r²SCAN gives the 12 non-hydroxyl O atoms (those within 4 Å of the defect) at interstitial H (charge +1; as a hydroxyl; nearest metals Ga at 2.4 Å, Zn at 2.6 Å, Ga at 2.6 Å, In at 2.7 Å and In at 2.7 Å) in amorphous phase of InGaZnO₄ (270 K/ps quench) (remark: not checked against measurements; a learned potential made the glass; without the cell's charged background, about 0.2 eV higher per unit of positive charge) an average O 1s XPS binding-energy shift (initial-state approximation, referenced to the same atoms without the defect) of 0.11 eV. HSE predicts that F incorporated on the O sublattice complexed with N incorporated on the O sublattice (F_O–N_O) in beta-Ga₂O₃ (charge +1, spin 1/2, on the O site with 3 Ga at a mean 1.91 Å and the O site with 3 Ga at a mean 1.87 Å, about C1 symmetry, nucleus: Ga with 3 O at 1.83 to 1.86 Å and 1 N at 1.90 Å, 1.9 Å from the atom with the most spin) (remark: the isotropic part lacks core polarization) has a ⁶⁹Ga isotropic hyperfine coupling of -118 MHz and a ⁶⁹Ga anisotropic hyperfine parameter b (A∥ = a + 2b) of 2.74 MHz. HISS + transition-state theory with a kT/h prefactor gives a Si dangling bond (backed by three Si) near the interface of HfO2/SiO2 on Si(001) (0.4 Å into the Si from interface 1, the upper (001) face of Si against SiO2, total charge +1, reaction: Si-H + H on an anion → bare Si + H2) (remark: one path at one site in one model; the products have a lower arrangement; the same calculation in HSE06 missed its lab check) a common logarithm of the zero-point-corrected back-reaction rate in s⁻¹ at 125 °C of 1.8 and a common logarithm of the zero-point-corrected back-reaction rate in s⁻¹ at 400 °C of 6.6. transition-state theory on ωB97M-V//r²SCAN+rVV10 predicts that the reaction O-H* + Hf(NMe2)4 → O-Hf(NMe2)3* + HNMe2 (Hf(NMe2)4 = tetrakis(dimethylamido)hafnium) at a full inhibitor layer of hexamethyldisilazane (bound by SiMe3(NHSiMe3) + H* → SiC3H9* + SiC3H11N; 2.5 per nm²) on amorphous HfO₂ with 6.7 OH/nm² (cell footprint 1.19 nm², gas pressure set to 10 Pa) (remark: not checked against measurements; a surface atom is drawn up, over an unknown barrier; one patch of a glass that a learned potential made; the top may be a constrained point on the way into the layer; with estimated vibrations) has a decadic logarithm of the reverse reaction rate constant, k in s⁻¹, at 250 °C of 3.4.